Calculated properties

Task: estimate the DFT (PBE) result for AgBaSmSe3 (silver barium samarium selenide) [Cmcm, No. 63].
Answer: volume 28.2 Å³ per atom

Q: What does r2SCAN+rVV10 give for MgO2 [Pnnm]?
A: The volume is 9.5 Å³ per atom.